First-principles data

## amorphous In-Ga-Zn-O (In:Ga:Zn = 5:1:6), O atom (bonded to 1 In and 3 Zn; 3.49 Å from the defect) (the lower in coupling of 2 such) at an O vacancy holding one H (charge -1; as H on metal; the missing O was bonded to 2 In and 2 Zn; nearest metals Zn at 1.8 Å, In at 2.0 Å, Zn at 2.3 Å, In at 2.7 Å and In at 3.7 Å)
HSE06 on r2SCAN geometries results
remark: such values missed their lab check; a learned potential made the glass; it may ionize in a larger cell; metals trap two of the electrons, and in HSE06 such forms are almost never as stable as charge +1
C_Q (e²qQ/h) of ¹⁷O: 1.45 MHz

## amorphous In-Ga-Zn oxide (In:Ga:Zn = 1:3:6), O atom (bonded to 1 Ga and 3 Zn; 2.01 Å from the defect) at an O vacancy (charge +2; the missing O was bonded to 1 Ga and 2 Zn; nearest metals Zn at 1.9 Å, Ga at 2.4 Å, Zn at 2.5 Å, Ga at 2.8 Å and Zn at 3.6 Å)
LAK on r2SCAN geometries results
remark: such values missed their lab check; a learned potential made the glass
C_Q (e²qQ/h) of ¹⁷O: 4.54 MHz

## amorphous In-Ga-Zn oxide (In:Ga:Zn = 1:1:4), O atom (bonded to 4 Zn; to 1 In and 3 Zn without the defect; 3.36 Å from the defect) at interstitial H (charge -1; as a hydroxyl; nearest metals Zn at 2.5 Å, In at 2.5 Å, Zn at 2.6 Å, Zn at 2.6 Å and In at 2.7 Å)
LAK on r2SCAN geometries results
remark: such values missed their lab check; a learned potential made the glass; it may ionize in a larger cell; metals trap two of the electrons, and in HSE06 such forms are almost never as stable as charge +1; includes a lasting rearrangement of the glass
C_Q (e²qQ/h) of ¹⁷O: 3.27 MHz

## amorphous In-Ga-Zn-O (In:Ga:Zn = 2:2:1), O atom (bonded to 1 In and 2 Ga; 3.62 Å from the defect) at interstitial H (charge +1; as a hydroxyl; nearest metals Ga at 2.3 Å, Zn at 2.5 Å, Zn at 2.9 Å, In at 3.0 Å and In at 3.1 Å)
LAK on r2SCAN geometries results
remark: such values missed their lab check; a learned potential made the glass; the sign means little, as η is near 1
C_Q (e²qQ/h) of ¹⁷O: -3.76 MHz

## amorphous InGaZnO4 of low density (5.24 g/cm³), O atom (bonded to 1 In, 1 Ga and 1 Zn; 3.24 Å from the defect) at an O vacancy (charge 0; the missing O was bonded to 1 In, 1 Ga and 1 Zn; nearest metals Ga at 1.4 Å, Zn at 1.8 Å, In at 2.2 Å, Zn at 3.0 Å and In at 3.5 Å)
LAK on r2SCAN geometries results
remark: such values missed their lab check; a learned potential made the glass
C_Q (e²qQ/h) of ¹⁷O: 4.69 MHz

## amorphous oxide of In and Ga in the atomic ratio 1:2, O atom (bonded to 3 Ga; 3.38 Å from the defect) at interstitial H (charge +1; as a hydroxyl; nearest metals Ga at 2.3 Å, In at 2.5 Å, Ga at 2.7 Å, Ga at 2.8 Å and In at 3.1 Å)
DFT-r2SCAN results
remark: such values missed their lab check; a learned potential made the glass; the sign means little, as η is near 1
C_Q (e²qQ/h) of ¹⁷O: 4.61 MHz
electric-field-gradient (EFG) asymmetry η: 0.96

## amorphous In-Ga-Zn-O (In:Ga:Zn = 10:1:1), O atom (bonded to 3 In; 3.56 Å from the defect) at an O vacancy holding one H (charge -1; as H on metal; the missing O was bonded to 3 In and 1 Zn; nearest metals In at 1.7 Å, In at 2.0 Å, In at 2.3 Å, In at 3.5 Å and In at 3.9 Å)
DFT-r2SCAN results
remark: such values missed their lab check; a learned potential made the glass; it may ionize in a larger cell; metals trap two of the electrons, and in HSE06 such forms are almost never as stable as charge +1
C_Q (e²qQ/h) of ¹⁷O: -5.07 MHz
electric-field-gradient (EFG) asymmetry η: 0.78

## amorphous oxide of In and Ga in the atomic ratio 3:1, O atom (of a hydroxyl; neighbours In at 2.15 Å (which has 6 O), In at 2.19 Å (5 O); H at 0.972 Å; 0.97 Å from the defect) at interstitial H (charge -1; as a hydroxyl; nearest metals In at 2.6 Å, In at 2.6 Å, In at 3.2 Å, Ga at 3.2 Å and In at 3.3 Å)
DFT-r2SCAN results
remark: such values missed their lab check; a learned potential made the glass; it may ionize in a larger cell; metals trap two of the electrons, and in HSE06 such forms are almost never as stable as charge +1
C_Q (e²qQ/h) of ¹⁷O: -6.83 MHz
electric-field-gradient (EFG) asymmetry η: 0.47

## amorphous Ga-Zn oxide (Ga:Zn = 1:1), O atom (bonded to 3 Ga at 1.83 to 2.00 Å), defect-free, quenched sample 2
r2SCAN with semicore states results
remark: such values missed their lab check; a learned potential made the glass
C_Q (e²qQ/h) of ¹⁷O: -2.62 MHz

## amorphous oxide of Ga and Zn in the atomic ratio 5:1, O atom (bonded to 4 Ga; 3.63 Å from the defect) at interstitial H (charge -1; as H on metal; nearest metals Ga at 1.6 Å, Ga at 2.5 Å, Ga at 2.8 Å, Ga at 3.0 Å and Ga at 3.3 Å)
LAK on r2SCAN geometries results
remark: such values missed their lab check; a learned potential made the glass; usually not the lowest form at this charge
C_Q (e²qQ/h) of ¹⁷O: 2.09 MHz

## amorphous In-Ga-Zn-O (In:Ga:Zn = 1:3:2), O atom (bonded to 3 Ga at 1.83 to 1.88 Å), defect-free quenched configuration #1
HSE06 on r2SCAN geometries results
remark: such values missed their lab check; a learned potential made the glass
C_Q (e²qQ/h) of ¹⁷O: 5.54 MHz

## amorphous In-Ga-Zn-O (In:Ga:Zn = 3:1:2), O atom (of a hydroxyl; neighbours Ga at 1.91 Å (which has 4 O), Zn at 1.92 Å (4 O); H at 0.988 Å; 0.99 Å from the defect) at interstitial H (charge +1; as a hydroxyl; nearest metals Zn at 2.2 Å, Ga at 2.5 Å, Ga at 2.8 Å, Zn at 2.8 Å and In at 3.0 Å)
DFT-r2SCAN results
remark: such values missed their lab check; a learned potential made the glass
C_Q (e²qQ/h) of ¹⁷O: -5.32 MHz
electric-field-gradient (EFG) asymmetry η: 0.32

## amorphous In-Ga-Zn oxide (In:Ga:Zn = 4:2:3), O atom (bonded to 2 In, 1 Ga and 1 Zn; 3.97 Å from the defect) at interstitial H (charge -1; as a hydroxyl; nearest metals Zn at 2.7 Å, Ga at 2.7 Å, Zn at 2.7 Å, In at 2.8 Å and In at 3.0 Å)
LAK on r2SCAN geometries results
remark: such values missed their lab check; a learned potential made the glass; metals trap two of the electrons, and in HSE06 such forms are almost never as stable as charge +1; includes a lasting rearrangement of the glass; the sign means little, as η is near 1
C_Q (e²qQ/h) of ¹⁷O: 1.25 MHz

## amorphous In-Ga-Zn oxide (In:Ga:Zn = 1:4:1), O atom (bonded to 1 In, 2 Ga and 1 Zn at 1.89 to 2.43 Å), defect-free, quenched sample 2
DFT-r2SCAN results
remark: such values missed their lab check; a learned potential made the glass
C_Q (e²qQ/h) of ¹⁷O: 5.14 MHz
electric-field-gradient (EFG) asymmetry η: 0.22

## amorphous In-Ga-Zn-O (In:Ga:Zn = 3:1:1), O atom (bonded to 3 In and 1 Ga; 3.84 Å from the defect) at interstitial H (charge -1; as H on metal; nearest metals Ga at 1.6 Å, Ga at 2.1 Å, Ga at 3.1 Å, In at 3.2 Å and In at 3.2 Å)
DFT-r2SCAN results
remark: such values missed their lab check; a learned potential made the glass; usually not the lowest form at this charge
C_Q (e²qQ/h) of ¹⁷O: -3.08 MHz
electric-field-gradient (EFG) asymmetry η: 0.72

## amorphous In-Ga-Zn oxide (In:Ga:Zn = 2:1:2), O atom (neighbours In at 2.08 Å (which has 4 O), In at 2.10 Å (6 O), In at 2.12 Å (6 O); 3.67 Å from the defect) at interstitial H (charge -1; as H on metal; nearest metals In at 1.8 Å, Zn at 1.8 Å, In at 3.0 Å, Zn at 3.1 Å and Zn at 3.2 Å)
LAK on r2SCAN geometries results
remark: such values missed their lab check; a learned potential made the glass; usually not the lowest form at this charge
C_Q (e²qQ/h) of ¹⁷O: 4.22 MHz
electric-field-gradient (EFG) asymmetry η: 0.46